| formula | symmetry | method | hull distance [meV atom⁻¹] | cohesive energy [eV atom⁻¹] | ρ [g cm⁻³] | net magnetic moment [μB per formula unit] | heat of formation with spin-orbit effects included [eV atom⁻¹] |
|---|---|---|---|---|---|---|---|
| CmBr₃·6H₂O | P2/c | r²SCAN+rVV10 | 0.0 | 3.73 | 3.68 | 7 | -1.285 |